HISS predicts that V_O with 2 N substituting for 2 adjacent O, near the amorphous ZrO₂/amorphous Al₂O₃ interface (at a depth of 0.1 Å in amorphous Al₂O₃ from interface 1) (remark: one site in one model; a metastable level in HSE06; involves a charge at which two N have bonded as N2 or its anion; a nearby site is lower; a lower state of another sort isn't counted; includes a wider rearrangement of the stack; the same calculation in HSE06 missed its lab check) has a thermodynamic transition level ε(+5/+4) relative to the valence band maximum of amorphous ZrO₂ of 2.71 eV.